Calculated properties

crystal, system, method, remark, result
monoclinic hafnium(IV) oxide, "substitutional cobalt impurity at the hafnium site (CoHf), charge -2, spin 3/2, about C1 symmetry, nucleus: O with 2 Hf at 1.98 to 2.05 Å and 1 Co at 2.09 Å, 2.09 Å from the atom with the most spin", r2SCAN on HSE06 geometries, -, nuclear quadrupole coupling constant of ¹⁷O -1.33 MHz; net spin within the atom's Voronoi cell 0.038 electrons
orthorhombic ScRuSi, "(111) top surface, current in that plane and perpendicular to [1-10], single crystal with fully diffuse surfaces", r2SCAN + a Boltzmann size-effect model, not checked against measurements; its bulk resistivity comes from a calculation that missed its lab check, "295 K resistivity of a square nanowire, 5 nm × 5 nm cross-section 92.8 micro-ohm cm; 295 K resistivity of a square nanowire, 10 nm × 10 nm cross-section 80.3 micro-ohm cm; 295 K resistivity of a square nanowire, 20 nm × 20 nm cross-section 74.4 micro-ohm cm"
bare (0001)-oriented Ru, "band of the C-H stretch of CH bonded to two C and Ru (the higher in wavenumber of 2 such; 3 modes per cell) at the reacting site after the step aniline → NHPh* + H* (aniline dissociates at a bond to H), 1.0 nm² cell", DFT-PBEsol, the product may have lower forms, mean bond length ⟨r⟩ of the stretching bonds 1.097 angstrom
amorphous Si3N4 with 4.3 NH2 and 4.3 NH per nm², "HfCl4 adsorbed on a full inhibitor layer of acetic acid (bound by AcOH + NH2* → C2H3O2* + NH3; 4.3 per nm²), 1.16 nm² cell", optB88-vdW//r2SCAN+rVV10, not checked against measurements; one patch of a glass that a learned potential made; the slab has a lower form, E_ads of the molecule (negative = bound) -1.75 eV
fluorite ceric oxide, "interstitial lithium (Li(i)), with the pure elements as reservoirs", r2SCAN with HSE06 band edges, a lower state may be missing; not checked against measurements, defect formation energy E^f for a mid-gap Fermi level -1.33 eV; favoured charge state with the Fermi energy at the middle of the band gap 1 e
amorphous Ga-Zn mixed oxide with a molar Ga-to-Zn ratio of 2:1, "Ga atom (with a share of the trapped electrons; neighbours O at 1.81, 1.93 and 1.99 Å; nearest metal Ga at 2.59 Å; 1.4 Å from the defect) at an O vacancy (charge 0; the missing O was bonded to 2 Ga and 2 Zn; nearest metals Ga at 1.4 Å, Ga at 1.6 Å, Zn at 2.1 Å, Zn at 2.6 Å and Ga at 3.4 Å)", LAK on r2SCAN geometries, such values missed their lab check; a learned potential made the glass, ⁷¹Ga quadrupole coupling constant (C_Q) -24.9 MHz; asymmetry ηQ of the quadrupole coupling tensor 0.58
wurtzite GaN doped with 50% Y on the cation sites, "stress-free, one quasi-random Ga24Y24N48 cell", r2SCAN+rVV10, -, mean Bader charge on Ga atoms 1.59 e; mean Bader charge on Y atoms 1.98 e; mean Bader charge on N atoms -1.78 e
gas-phase reaction [ZnEtCl]2 → 2 ZnEtCl, -, a collision-limit estimate on PBE0-D3(BJ), not checked against measurements, upper bound on log10(k∞/s⁻¹) at 200 °C 10.3; upper bound on log10(k∞/s⁻¹) at 300 °C 11.7; upper bound on log10(k∞/s⁻¹) at 400 °C 12.7